Simulation summary

formula	system	method	ionization energy [eV]
SnSe	sheet	LDA	4.4